{"compound": "Se", "space_group": "P3121", "system": "neutral interstitial Cu (Cu_i), 27-site supercell, all Δμ = 0 relative to the elemental phases", "method": "SCAN", "remark": "doubtful: it includes the strain energy of another functional's geometry", "formation energy [eV]": 1.79}